TiMoSi2 [P4/mbm]; r2SCAN; net moment: 0.00 μB per atom